{"formula": "bare (110)-oriented molybdenum surface", "case": "surface Mo atom (bonded to 10 Mo, and to O of the adsorbate; 0.2 Å above the adsorbate-free surface's top heavy atom) beside intact adsorbed benzaldehyde, surface coverage 0.89 nm⁻²", "xc": "r²SCAN ΔSCF on r²SCAN+rVV10 geometries", "remark": "its lab check passed, but had no case like this", "molybdenum 3d5/2 electron binding energy below the Fermi level after calibration against a single experimental peak [eV]": 228.18, "Mo 3d5/2 binding energy shift relative to the substrate peak [eV]": 0.28, "initial-state term of ΔE_B(Mo 3d5/2) relative to the substrate line [eV]": 0.41, "ΔBE_final(Mo 3d5/2) vs. substrate peak [eV]": -0.13}